With PBEsol, we obtain for the band of the O-H stretch of OH bonded to Hf (the lower in wavenumber of 2 such; one mode per cell) at the reacting site after the step Hf-O-H* + SiH(NMe2)3 → Hf-O-SiH(NMe2)2* + HNMe2 (earlier: HfCl4 binds at O-H and loses Cl as HCl, then H2O replaces the grafted group's Cl with OH, releasing HCl (three times)) on α-cristobalite SiO2(101) surface with 4.9 single silanol groups per nm² (slab model with a cell area of 1.6 nm²) (remark: the product may have lower forms) a mean bond distance of the stretching bonds of 0.972 Å.